Simulation summary

Within r2SCAN ΔSCF on r2SCAN+rVV10 geometries, a surface O atom (bonded to H and 3 Zn; level with the adsorbate-free surface's top heavy atom) beside reacted HF (split into F (on Zn) and H (on O)) on bare wurtzite ZnO(10-10) surface (at a coverage of 0.75/nm²) (remark: its lab check passed, but had no case like this; other products may be lower) is found to have a BE(O 1s) relative to E_vac of the surface prior to adsorption (single-line experimental calibration) of 537.61 eV, a XPS chemical shift of O 1s from the substrate component of 2.14 eV, an initial-state contribution to the substrate-referenced oxygen 1s binding-energy shift of 1.00 eV and a final-state contribution to the O 1s core-level shift relative to the substrate peak of 1.14 eV. SiH2Cl2 on Si-terminated NbSi2(10-12) with a preadsorbed CH3 density of 7.8 × 10¹⁴ cm⁻² (in-plane cell area 1.53 nm²) was studied in optB88-vdW//rev-vdW-DF2 (remark: the same calculation in rev-vdW-DF2 missed its lab check on clean surfaces; the surface itself rearranges; it may split as it lands; an adsorbed state may be short-lived; may include a further rebuilding of the surface; it binds differently on the clean surface), where its ΔE_ads relative to the clean surface (positive = weaker adsorption) equals 0.33 eV. Within rev-vdW-DF2, the reaction CH3CH2OH* → CH3CH2O* + H* on Ir(111) precovered with 7.8 CO per nm² (1.03 nm² cell) (remark: this method missed its lab check on clean surfaces' barriers; the layer rearranges into a higher form than its reference, and a lower one may exist; any barrier to entering the layer is left out) is found to have a transition-state energy relative to the gas-phase reactant of 0.19 eV. A Ti atom (bonded to 4 O, and to O of the surface) of intact adsorbed Ti(OiPr)4 on amorphous Al2O3 with 7.2 OH per nm² (coverage 0.45 per nm²) was studied in r2SCAN ΔSCF on r2SCAN+rVV10 geometries (remark: not checked against measurements; one small patch, and a learned potential made the glass; the surface is metastable, as it has a lower form; a bond of the surface opens; less sure, as electrons probably drifted into a level that the hole pulls down; less sure for a transition metal in a compound), where its core-level Ti 2p3/2 binding-energy shift (relative to Ti bonded to 4 O in gaseous Ti(OiPr)4) equals 0.85 eV and its final-state (screening) part of the Ti 2p3/2 shift (relative to Ti bonded to 4 O in gaseous Ti(OiPr)4) equals -0.97 eV.